Computed values

## ordered CuAlSe0.5S0.5Te (#5), uniaxial strain ∥ [010]: +3%
DFT (PBEsol) results
remark: without LO-TO splitting
highest phonon wavenumber at q = 0 (without LO–TO splitting): 376 1/cm